{"formula": "ScF3", "sg": "Pm-3m", "xc": "diffusion Monte Carlo on cohesion (with LDA's fixed nodes, against r2SCAN+rVV10)", "DMC correction to the cohesive energy [eV atom⁻¹]": -0.07}
{"formula": "mercuric tungstate (HgWO₄)", "sg": "C2/c", "xc": "HSE06", "calculated smallest direct band-gap energy Eg,dir [eV]": 4.08}
{"formula": "Cd₂MnTe₃", "sg": "I4̄m2", "case": "(100) surface plane", "xc": "r2SCAN", "surface formation energy [J/m^2]": 0.3}
{"formula": "Li₂CaGeSe₄", "sg": "I4̄2m", "xc": "HSE06", "calculated band gap [eV]": 2.1}
{"formula": "Te₂Se", "sg": "P6₃mc", "xc": "HSE06", "calculated band gap [eV]": 0.8}
{"formula": "Mn5Co2", "sg": "R-3m", "xc": "r2SCAN", "volume [Å3/atom]": 13}
{"formula": "Mg₂Pt₄Si₃", "sg": "Cmce", "xc": "r2SCAN", "shear elastic modulus [GPa]": 46, "Young's modulus E [GPa]": 126}
{"formula": "LiPbCl₃", "sg": "Cmcm", "case": "(021) surface plane", "xc": "r2SCAN+rVV10", "surface formation energy [J/m^2]": 0.4}